LaNiZn4 (P-6m2, no. 187); r2SCAN; compression modulus: 92 GPa
GdTiNbN4 (Cmc21, no. 36); r2SCAN; net magnetization: 0.0 Bohr magnetons per atom
Li2AlRhS4 (P21/m, no. 11); r2SCAN; mass per unit volume: 3.31 g/cm3; energy above the convex hull of competing phases: 281 meV per atom; cohesive energy: 3.94 eV per atom
Li7In3O8 (P-3m1); HSE06; calculated minimum direct band gap: 4.13 eV
Mg2NbN3 (Cmcm, no. 63); r2SCAN; mass per unit volume: 4.15 g/cm3; energy above the convex hull of competing phases: 16 meV per atom; cohesive energy: 5.26 eV per atom
K3Mn2P2F (P4/nmm, no. 129); r2SCAN; largest atom-resolved magnetic moment: 3.98 Bohr magnetons; magnetization: 0.00 T; magnetic energy difference ΔE = E_other − EFM (lowest-energy other order): -405 meV per magnetic atom
ReO2 (P21/c, no. 14); r2SCAN; mass per unit volume: 11.53 g/cm3; cohesive energy: 5.96 eV per atom; DOS(EF): 0.397 per eV per atom [observed: ReO2 (phase not stated): density = 11.4 g/cm³ (orthorhombic)]
NaNO3 (C2221, no. 20); r2SCAN; net magnetization: 0.0 Bohr magnetons per atom
W3CoB4 (Pmm2); r2SCAN; net magnetization: 0.0 Bohr magnetons per atom
BaCuVS4 (I-4); PBE; ΔHf: -1.1 eV per atom
Heusler Cu2TiIn; the RPA on formation and cohesion (on PBEsol's orbitals); cohesive energy E_coh from ACFDT-RPA: 3.47 eV per atom
LiMn2O4 (Imma, no. 74); r2SCAN+U (remark: the magnetic order is undecided); magnetization: 0.50 T
Cu3BI6 (P1, no. 1); HSE06+D3; calculated minimum direct band gap: 2.61 eV; mass per unit volume: 5.67 g/cm3; energy above the convex hull of competing phases: 54 meV per atom
CaMg4O5 (R-3m, no. 166); r2SCAN; compression modulus: 152 GPa
Mg5As3H (P-43m, no. 215); r2SCAN+rVV10; mass per unit volume: 3.04 g/cm3; energy above the convex hull of competing phases: 267 meV per atom; cohesive energy: 2.72 eV per atom
YBiTeSe2 (R3m, no. 160); r2SCAN+rVV10; average volume per atom: 30 Å^3/atom